Calculated properties

Pb2STe (C2/m), +1.5% uniaxial strain along [001]
functional: PBEsol
distance from sulfur to the furthest atom in its first coordination sphere: 3.107 Å
mean transverse strain ε$_{trans}$: -0.478 %

MnNiP$_{2}$S$_{6}$ (C2), +2.4% biaxial strain in the (001) plane
functional: rev-vdW-DF2
distance from sulfur to the furthest atom in its first coordination sphere: 2.064 Å
ε$_{zz}$ (z normal to the (001) plane): -1.045 %

cobalt sulphate (Cmcm)
functional: r²SCAN
distance from sulfur to the furthest atom in its first coordination sphere: 1.496 Å

Mo$_{3}$S$_{8}$Ta (Imm2), -0.5% uniaxial strain along [001]
functional: PBE+D3(BJ)
distance from sulfur to the furthest atom in its first coordination sphere: 2.437 Å
mean transverse strain ε$_{trans}$: 0.090 %

ordered WS$_{0.5}$Se$_{1.5}$ (P2/m), +2% biaxial strain in the (001) plane
functional: PBE+D3(BJ)
distance from sulfur to the furthest atom in its first coordination sphere: 2.427 Å
ε$_{zz}$ (z normal to the (001) plane): -0.735 %

tin(II) sulfide (Imm2)
functional: rev-vdW-DF2
distance from sulfur to the furthest atom in its first coordination sphere: 2.953 Å

indium(II) sulfide (Pnnm)
functional: PBE
distance from sulfur to the furthest atom in its first coordination sphere: 2.576 Å

Mo$_{2}$S$_{2}$Sb (P2$_{1}$/m), -1% biaxial strain in the (001) plane
functional: PBEsol
distance from sulfur to the furthest atom in its first coordination sphere: 2.546 Å
ε$_{zz}$ (z normal to the (001) plane): 0.919 %

NbS$_{8}$VW$_{2}$ (Pmm2), -1.6% biaxial strain in the (010) plane
functional: PBE+D3(BJ)
distance from sulfur to the furthest atom in its first coordination sphere: 2.426 Å
ε$_{zz}$ (z normal to the (010) plane): 0.432 %

orthorhombic germanium(II) sulfide, -1.5% biaxial strain in the (100) plane
functional: rev-vdW-DF2
distance from sulfur to the furthest atom in its first coordination sphere: 2.465 Å
ε$_{zz}$ (z normal to the (100) plane): 0.510 %

W₃ReS₂Se₆ (Pm), (001) biaxial strain, ε = +0.5%
functional: PBE+D3(BJ)
distance from sulfur to the furthest atom in its first coordination sphere: 2.422 Å
ε$_{zz}$ (z normal to the (001) plane): -0.278 %

GePbS$_{2}$ (Pmc2$_{1}$), -1.5% uniaxial strain along [100]
functional: rev-vdW-DF2
distance from sulfur to the furthest atom in its first coordination sphere: 2.491 Å
mean transverse strain ε$_{trans}$: 0.621 %

TaMo₂ReS₈ (Pmm2)
functional: PBE+D3(BJ)
distance from sulfur to the furthest atom in its first coordination sphere: 2.446 Å

PtS$_{4}$Sn (C2/m), +1% biaxial strain in the (100) plane
functional: PBE+D3(BJ)
distance from sulfur to the furthest atom in its first coordination sphere: 2.588 Å
ε$_{zz}$ (z normal to the (100) plane): -1.447 %

orthorhombic potassium tetrathioantimonate, -1% biaxial strain in the (001) plane
functional: PBE
distance from sulfur to the furthest atom in its first coordination sphere: 2.376 Å
ε$_{zz}$ (z normal to the (001) plane): 0.426 %

ordered Ta$_{0.25}$Nb$_{0.75}$S$_{2}$ (P2/m), -1% biaxial strain in the (001) plane
functional: PBE+D3(BJ)
distance from sulfur to the furthest atom in its first coordination sphere: 2.465 Å
ε$_{zz}$ (z normal to the (001) plane): 0.336 %

ordered TiSe$_{0.5}$S$_{0.5}$ (Pmm2), +1.2% biaxial strain in the (010) plane
functional: LDA
distance from sulfur to the furthest atom in its first coordination sphere: 2.474 Å
ε$_{zz}$ (z normal to the (010) plane): -0.877 %

ZrWS2 (Pmm2), -2% uniaxial strain along [010]
functional: PBE
distance from sulfur to the furthest atom in its first coordination sphere: 2.578 Å
mean transverse strain ε$_{trans}$: 0.718 %

nickel thiophosphate (C2/m), +0.5% uniaxial strain along [100]
functional: PBE+D3(BJ)
distance from sulfur to the furthest atom in its first coordination sphere: 2.044 Å
mean transverse strain ε$_{trans}$: -0.101 %

BrCdS$_{2}$Sb (C2/m), -3% uniaxial strain along [100]
functional: r²SCAN
distance from sulfur to the furthest atom in its first coordination sphere: 2.984 Å
mean transverse strain ε$_{trans}$: 0.793 %

ordered GeS$_{0.5}$Se$_{0.25}$Te$_{0.25}$ (Pm), +2% biaxial strain in the (001) plane
functional: rev-vdW-DF2
distance from sulfur to the furthest atom in its first coordination sphere: 2.525 Å
ε$_{zz}$ (z normal to the (001) plane): -1.308 %

ordered Sb$_{2}$S$_{1.5}$Se$_{1.5}$ (Pm), -0.5% uniaxial strain along [010]
functional: r2SCAN+D3(BJ)
distance from sulfur to the furthest atom in its first coordination sphere: 2.693 Å

Cs2MnS2 (Ibam), -1% uniaxial strain along [001]
functional: PBE
distance from sulfur to the furthest atom in its first coordination sphere: 2.449 Å
mean transverse strain ε$_{trans}$: 0.312 %

orthorhombic iron disulphide, +3% biaxial strain in the (001) plane
functional: PBE
distance from sulfur to the furthest atom in its first coordination sphere: 2.327 Å
ε$_{zz}$ (z normal to the (001) plane): -1.399 %